Simulation summary

Task: estimate the hybrid DFT (HSE06) result for CdIn2GeN4 (No. 31) (carriers: electrons).
Answer: electron mass in HSE06, in the lightest direction 0.13 mₑ, electron mass in HSE06, in the heaviest direction 0.13 mₑ, assured density-of-states mass of the electrons in HSE06 0.13 mₑ, complexity factor of the electrons in HSE06 0.9, assured complexity factor of the electrons in HSE06 0.9 and least vertical distance from the electrons' band to the next, near its edge, in HSE06, up to 5 eV 3.10 eV

Task: estimate the hybrid DFT (HSE06) result for ordered In0.75Ga0.25N (No. 31) (carriers: electrons).
Answer: electron mass in HSE06, in the lightest direction 0.11 mₑ, electron mass in HSE06, in the heaviest direction 0.11 mₑ, assured density-of-states mass of the electrons in HSE06 0.10 mₑ, complexity factor of the electrons in HSE06 0.9, assured complexity factor of the electrons in HSE06 0.9 and least vertical distance from the electrons' band to the next, near its edge, in HSE06, up to 5 eV 3.01 eV